Within HSE06 hybrid DFT, N on O's site next to Sn on Hf's site in monoclinic HfO2 in P21/c is found to have a metastable acceptor ionization energy (−/0) of 1.67 eV, a metastable charge-state transition level (−/0) under the CBM of 4.02 eV, a metastable charge-state transition level (2−/−) referenced to the VBM of 5.26 eV and a metastable charge-state transition level (2−/−) under the CBM of 0.43 eV.